First-principles data

hydrogen-terminated Ge(111) surface, reaction Si2H6(g) + H* → Si2H5* + H2(g) (exchange with a surface group; the molecule's Si atom gives one of its own H atoms to the leaving group, and takes the surface's) at a surface Ge atom, A = 1.25 nm² per surface cell by r²SCAN+rVV10 → d(Si-Ge) of the new bond, product 2.39 Å, d(Si-H) of the new bond, product 1.49 Å
clean Si(001)-(2×1) surface with Ge as the topmost atomic layer, reaction SiH2Cl2(g) → SiH2Cl* + Cl* (dissociative adsorption; the two halves go to facing atoms of two dimer rows) at whichever two nearby dimer atoms give the lowest path (bare Ge and bare Ge), A = 2.36 nm² per surface cell by r²SCAN+rVV10 → d(Si-Ge) of the new bond, product 2.38 Å, d(Cl-Ge) of the new bond, product 2.23 Å